Within vdW-DF3-opt2, H8NC3Cl (P21/c) (uniaxial ε_[010] = +2.4%, ε⊥ = 0) is found to have a hole effective mass (harmonic mean over directions) of 3.476 mₑ.

Within TM, Mg2TiSiN4 (Pmc21) (remark: doubtful) is found to have a hole effective mass (harmonic mean over directions) of 1.842 mₑ.

Sb3Cl14Br (I4/m) (on the lattice of P3Cl14Br) was studied in PBEsol (remark: doubtful), where its hole effective mass (harmonic mean over directions) equals 4.288 mₑ.

Within LDA, B6NP5 (Pmm2) ((001) plane strained biaxially by -1.5%) is found to have a hole effective mass (harmonic mean over directions) of 0.292 mₑ.

Ca2BiNbO6 (C2/m) (-3% uniaxial strain along [010], other dimensions held) was studied in GLLB-SC, where its hole effective mass (harmonic mean over directions) equals 0.607 mₑ.

Ag2CuPO4 (P1) (-0.8% uniaxial deformation along [001]) was studied in LAK, where its hole effective mass (harmonic mean over directions) equals 2.822 mₑ.

C14H12F12I2N2 (P-1) (at 2 GPa) was studied in SCAN+rVV10 (remark: doubtful), where its hole effective mass (harmonic mean over directions) equals 4.038 mₑ.

Within r2SCAN, NaBeBi (P4/nmm) is found to have a hole effective mass (harmonic mean over directions) of 0.151 mₑ.